Li2RhGeO6 (space group Pnn2, No. 34); r2SCAN meta-GGA; bulk modulus: 124 GPa
Sc2SnO5 (space group P2_1/c, No. 14), spin-unpolarized; r2SCAN+rVV10; energy of formation: -3.10 eV/atom
TaB6 (space group R-3m, No. 166), spin-unpolarized; r2SCAN meta-GGA; energy of formation: -0.19 eV/atom
AlHfBO5 (space group P-1, No. 2); r2SCAN meta-GGA; energy of formation: -3.22 eV/atom
GdZrO4 (space group P2_1/c, No. 14); r2SCAN meta-GGA; energy of formation: -3.27 eV/atom
Ni2Pd3 (space group R-3m, No. 166); DFT (PBEsol); bulk modulus: 208 GPa
NbFe2 (space group P6_222, No. 180); r2SCAN+rVV10; volume: 14.0 Å³/atom
CuNiS4 (space group P21/c), double counting: fixed, bands: r2scan, kelvin: 600; r2SCAN+DMFT at 600 K with a fixed double counting, paramagnetic; paramagnet's gap by DMFT: 0.0 eV; paramagnet's largest lasting local moment along one axis by DMFT: 0.45 μB; largest instantaneous local moment along one axis by DMFT: 1.13 μB
In7Ge3 (space group P-3); r2SCAN meta-GGA; net moment: 0.00 μB/atom
Ca3Sc2O6 (space group R-3c, No. 167); HSE06 hybrid DFT; calculated least direct gap: 5.18 eV; density: 3.61 g/cm³; energy above competing phases: 118 meV/atom
Ag2InAlO4 (space group Pbcm, No. 57); r2SCAN meta-GGA; energy of formation: -1.67 eV/atom
YInW2N6 (space group Pbca, No. 61); r2SCAN meta-GGA; volume: 14.4 Å³/atom
RuOs2O6 (space group Pnnm, No. 58); r2SCAN meta-GGA; density: 10.04 g/cm³; energy above competing phases: 1 meV/atom; cohesive energy: 5.51 eV/atom; states at Fermi level: 0.33 per eV per atom
HfNbNi2 (space group Pm, No. 6); r2SCAN meta-GGA; energy of formation: -0.32 eV/atom
InCmO3 (space group R3c, No. 161); r2SCAN meta-GGA; volume: 14.1 Å³/atom
HfCoP (space group Pnma, No. 62); r2SCAN meta-GGA; volume: 13.4 Å³/atom